Calculated properties

When Cl3CoIMn in P1, triclinic is calculated with PBEsol (remark: not the ground state; doubtful), the average electron effective mass is 4.42 mₑ. We ran PET-OMat-S (machine-learned potential) on Co2Pd3Ru in P3m1, trigonal and found that its elastic constant C44 is 58.60 GPa, its VRH Poisson's ratio is 0.327, its polycrystalline P-wave velocity is 5.170 km s⁻¹, its speed of sound (shear waves, polycrystal) is 2.622 km s⁻¹ and its elastic-constant Debye temperature TD is 365.7 K. We ran r²SCAN on N2Sc3Y in P6_3/mmc, hexagonal (at 2 GPa) and found that its volume change is -2.027 %. When CaO6Pb2Ti in P4mm, tetragonal is calculated with PBEsol, the volume is 13.9 Å³/atom.